[BEEF-vdW] ZnMoF6 (R-3, #148): magnetic moment per atom = 0.25 μB/atom
[PBEsol] HfRh2Pd (P4/mmm, #123): bulk resistivity at room temperature = 12.5 micro-ohm cm
[MS-B86bl] Mg2AsN3 (Cmc21, #36): hole effective mass (harmonic mean over directions) = 1.334 m0
[rMS-RPBEl] LaCuSi3 (Fmm2, #42): theoretical bandgap energy = 0.00 eV
[HSE06] YPd (Cmcm, #63): electronic density of states near the Fermi level (within about 0.2 eV) = 0.535 states/eV per atom, mean magnitude of the group velocity on the Fermi surface = 5.539 10⁵ m/s
[vdW-DF2] GeSi4C4Sn (I-4, #82): conduction-band effective mass = 0.34 m0
[MACE-MPA-0 (machine-learned potential)] MgCdSn2O6 (Pm): volume per atom = 14.6 Å³/atom
[PET-OMat-S (machine-learned potential)] Ta2Cu (I4/mcm) (remark: without LO-TO splitting): highest Γ-point phonon frequency = 304 cm⁻¹
[r2SCAN] Mg4ZnO5 (Immm, #71), (010) plane strained biaxially by -2%: energy difference ΔE with respect to the unstrained lattice = 8.820 meV/atom, average in-plane stress (σxx + σyy)/2 (tensile > 0) = -7.692 GPa
[PBEsol] TiNbRu3Al (Amm2, #38): volume per atom = 14.3 Å³/atom
[r2SCAN] AuIn2 (Fm-3m, #225), (110) plane strained biaxially by -0.5%: electronic density of states near the Fermi level (within about 0.2 eV) = 0.331 states/eV per atom, mean magnitude of the group velocity on the Fermi surface = 12.07 10⁵ m/s, energy difference ΔE with respect to the unstrained lattice = 0.039 meV/atom, average in-plane stress (σxx + σyy)/2 (tensile > 0) = -0.236 GPa
[GFN1-xTB (tight binding)] W4S6TeSe (Cm, #8) (remark: doubtful: it relaxed to a cell whose proportions differ from the given one's by over 8%): volume per atom = 17.6 Å³/atom
[LDA] Si3Ge5 (Pmm2, #25) (remark: doubtful: it includes the strain energy of another functional's geometry): formation enthalpy = 0.01 eV/atom
[PBEsol] LiAg2NbSe3S (Cm, #8): conduction-band effective mass = 1.13 m0
[r2SCAN] TaTiN2 (P31m, #157): volume per atom = 10.9 Å³/atom
[LDA] Si4GeSn3 (Cmm2, #35): formation enthalpy = 0.12 eV/atom
[r2SCAN] RbPSSe2 (Immm, #71) (remark: doubtful): conduction-band effective mass = 0.72 m0
[HSE06] Ag2CdSiSe3Te (Cm), -1.5% biaxial strain in the (100) plane: lattice parameter along the a axis = 8.539 angstrom, b lattice parameter = 8.219 angstrom, unit-cell parameter c = 7.319 angstrom, calculated density = 5.573 g/cm3, average distance from each atom to its closest neighbor = 2.451 angstrom, d_min(Ag–first shell) = 2.632 angstrom
[HSE06] IrNi4 (I4/m, #87): theoretical bandgap energy = 0.00 eV
[MACE-MPA-0 (machine-learned potential)] MgLaPdSi2 (I-4m2, #119): polycrystalline shear modulus in the Voigt-Reuss-Hill approximation = 55.40 GPa, Hill-averaged Young's modulus = 139.1 GPa, second-order elastic constant C11 = 154.1 GPa, second-order elastic constant C12 = 50.42 GPa, second-order elastic constant C13 = 70.71 GPa, second-order elastic constant C33 = 164.8 GPa
[PBEsol] AcZn2PAsN3 (Cm): hole effective mass (harmonic mean over directions) = 0.932 m0
[HSE12s] PdZr2 (I4/mcm, #140): electronic density of states near the Fermi level (within about 0.2 eV) = 0.833 states/eV per atom
[MS1] Au2Cu2SnBi (I4mm, #107): formation enthalpy = -0.08 eV/atom
[PBEsol] Sn2GeSi (Pmm2, #25) (remark: without LO-TO splitting): highest Γ-point phonon frequency = 338 cm⁻¹
[GFN1-xTB (tight binding)] Ga3Al2P5 (Imm2, #44): volume per atom = 22.0 Å³/atom
[HSE06] CaLiP (P63/mmc, #194): second-order elastic constant C13 = 24.92 GPa, second-order elastic constant C33 = 82.10 GPa, second-order elastic constant C44 = 44.91 GPa, ν (Hill average) = 0.174, longitudinal sound velocity vl (polycrystalline) = 7.085 km/s, S-wave velocity of the polycrystalline material = 4.451 km/s
[rev-vdW-DF2] IrPtGe (P-62m, #189): theoretical bandgap energy = 0.00 eV
[LAK] Ag2AuIn (F-43m, #216) (remark: doubtful: it includes the strain energy of another functional's geometry): formation enthalpy = -0.05 eV/atom
[LDA] MgScCu4 (F-43m, #216), +1% strain applied along the [111] axis: volume per atom = 13.8 Å³/atom
[HSE06] SrMg2SnSi (I4mm): lowest zone-center optical phonon frequency (negative if imaginary) = 58.71 cm⁻¹
[PET-OMAD-S (machine-learned potential)] TiAl (P63/mmc, #194): K0 = 91 GPa; vs measured: TiAl (γ, P4/mmm): bulk modulus = 110 GPa (298 K)
[LAK] BaYAu2 (P4/mmm, #123) (remark: doubtful): electronic density of states near the Fermi level (within about 0.2 eV) = 0.809 states/eV per atom